First-principles data

crystal	symmetry	system	functional	remark	result
AlInN4ScY	Cm	-	WC	-	hole effective mass (harmonic mean over directions) 0.407 m_0
ScInS3	Cmc21	-	r²SCAN+rVV10	-	hole effective mass (harmonic mean over directions) 0.773 m_0
Ag2GaGeInO6	C2	-	DFT (r2SCAN)	-	hole effective mass (harmonic mean over directions) 1.807 m_0; arithmetic mean of the Voigt and Reuss shear moduli 33.12 GPa; VRH Young's modulus 90.08 GPa; mixing enthalpy with respect to C2/m Ag2In2GeO6 and C2/m Ag2Ga2GeO6 14.73 meV per atom; ν (Hill average) 0.360; polycrystalline longitudinal sound velocity 4.904 km/s
MgPb3S4	R-3m	-	OFR2	-	hole effective mass (harmonic mean over directions) 0.217 m_0
Cs2AgBiCl6	I4/m	-	DFT (PBEsol)	doubtful	hole effective mass (harmonic mean over directions) 0.404 m_0
Se4SnTl2Zn	I-42m	-	BEEF-vdW	-	hole effective mass (harmonic mean over directions) 0.619 m_0
Al2Se5	C2/m	atomically thin sheet, 1 layer	r²SCAN+D3(BJ)	-	hole effective mass (harmonic mean over directions) 1.647 m_0
CsKSc2Te4	C2/m	-	DFT (PBEsol)	-	hole effective mass (harmonic mean over directions) 0.319 m_0; mixing enthalpy with respect to P63/mmc CsScTe2 and P63/mmc KScTe2 8.802 meV per atom
Ge2Mg2S2SeTe	Cm	-	WC	-	hole effective mass (harmonic mean over directions) 0.303 m_0
Y4Se3STe2	C2	-	DFT (PBEsol)	-	hole effective mass (harmonic mean over directions) 0.326 m_0; arithmetic mean of the Voigt and Reuss shear moduli 22.76 GPa; VRH Young's modulus 58.06 GPa; maximum phonon frequency at Γ (simulation cell) 265.0 1/cm; mixing enthalpy with respect to Immm Y2Se2Te and Immm Y2S2Te 3.746 meV per atom; ν (Hill average) 0.275
Ba2O5Y2	C2/m	-	HLE17	-	hole effective mass (harmonic mean over directions) 1.665 m_0
OPb	P6_3mc	atomically thin sheet, 2 layers	vdW-DF-cx	-	hole effective mass (harmonic mean over directions) 2.732 m_0
Cd4S2SeTe	Cm	-	LAK	doubtful	hole effective mass (harmonic mean over directions) 0.369 m_0
BaGa2O4	Fd-3m	-	MS-B86bl	-	hole effective mass (harmonic mean over directions) 1.956 m_0
Ba3Br4Mg2S4Sr	Amm2	-	DFT (PBEsol)	doubtful	hole effective mass (harmonic mean over directions) 0.780 m_0
AsBrS	P2_1/m	-	r²SCAN+D3(BJ)	-	hole effective mass (harmonic mean over directions) 1.143 m_0
Cd3STe4Zn2	Cm	-	DFT (PBEsol)	doubtful: it relaxed to a cell whose proportions differ from the given one's by over 8%	hole effective mass (harmonic mean over directions) 0.409 m_0
AgAuCaGeS2Se2	C2	-	PBEsol+D3(BJ)	-	hole effective mass (harmonic mean over directions) 0.539 m_0
Ag4Ga4SSe7	P1	-	AK13	-	hole effective mass (harmonic mean over directions) 0.542 m_0
orthorhombic SiP2	Pnma	-	HSE06+D3(BJ)	doubtful	hole effective mass (harmonic mean over directions) 0.702 m_0
Br2Cl2MnNa2	Pmm2	-	DFT (r2SCAN)	doubtful	hole effective mass (harmonic mean over directions) 1.960 m_0
Ge9Ru8Si3	P1	-	DFT (PBEsol)	doubtful: the cells may differ in a second way, such as a distortion that only some of them made, so their differences needn't come from the stated change	hole effective mass (harmonic mean over directions) 0.275 m_0; mixing enthalpy with respect to P-4c2 Ru2Ge3 and P-4c2 Ru2Si3 8.121 meV per atom
BiS2Sb3Se4	Pm	-	r²SCAN+D3(BJ)	doubtful	hole effective mass (harmonic mean over directions) 0.450 m_0
S3SeSn2	P-1	-	PBEsol+D3(BJ)	doubtful: differences from other cells or methods may come from unequal k-meshes, smearings or other settings	hole effective mass (harmonic mean over directions) 0.650 m_0
γ-GeSe4Sr2	-	-	DFT (PBEsol)	doubtful	hole effective mass (harmonic mean over directions) 0.654 m_0
Al2As2GaInSb2	Cm	-	N12	-	hole effective mass (harmonic mean over directions) 0.144 m_0; arithmetic mean of the Voigt and Reuss shear moduli 31.61 GPa; VRH Young's modulus 79.92 GPa; maximum phonon frequency at Γ (simulation cell) 328.2 1/cm; ν (Hill average) 0.264; theoretical Vickers hardness (Hv, empirical model) 4.774 GPa
HfPt2S2Se4	C2/m	sheet, 1 layer	rVV10	-	hole effective mass (harmonic mean over directions) 0.855 m_0
Mo4S3Te5	Cm	-	GLLB-SC	-	hole effective mass (harmonic mean over directions) 2.155 m_0
ringwoodite (Mg2O4Si)	-	-	DFT (r2SCAN)	doubtful	hole effective mass (harmonic mean over directions) 2.796 m_0
As4Fe4SeTe3	P1	-	DFT (r2SCAN)	doubtful	hole effective mass (harmonic mean over directions) 1.226 m_0
SrAl2As2	P63/mmc	-	vdW-DF2	-	hole effective mass (harmonic mean over directions) 0.144 m_0
LiCrBr4	P2/m	sheet, 3 layers	vdW-DF-C09	-	hole effective mass (harmonic mean over directions) 0.920 m_0; maximum spin magnetic moment on a single atom 3.072 μ_B